r2SCAN+rVV10 predicts that Nd-substituted wurtzite GaN (33.3% cation-site substitution) (stress-free, Ga₃₂Nd₁₆N₄₈ SQS supercell, one configuration) (remark: this method missed its lab check) has an ε∞ (E ⊥ c) of 6.65 and an optical dielectric constant along the c-axis of 6.62.
r2SCAN gives wurtzite-type GaN with strontium substituted on 8.33% and hafnium on 8.33% of the cation sites (stress-free, Ga₄₀Sr₄Hf₄N₄₈ SQS supercell, one configuration) (remark: the same calculation in r2SCAN+rVV10 missed its lab check) an ε∞ (E ⊥ c) of 5.75 and an optical dielectric constant along the c-axis of 5.94.
LDA predicts that Cd-substituted wurtzite ZnO (8.33% cation-site substitution) ((0001) growth plane, -1% biaxial strain, disorder represented by a single quasi-random Zn₄₄Cd₄O₄₈ supercell) (remark: the same calculation in r2SCAN+rVV10 missed its lab check) has an ε∞ (E ⊥ c) of 5.44 and an optical dielectric constant along the c-axis of 5.51.
LDA gives wurtzite-type Zn₀.₆₇Mg₀.₃₃O containing Sc at 8.33% of cation sites and charge-balancing cation vacancies at 4.17% of cation sites (stress-free, Zn₂₆Mg₁₆Sc₄O₄₈ SQS supercell, one configuration) (remark: the same calculation in r2SCAN+rVV10 missed its lab check) an ε∞ (E ⊥ c) of 3.87 and an optical dielectric constant along the c-axis of 3.99.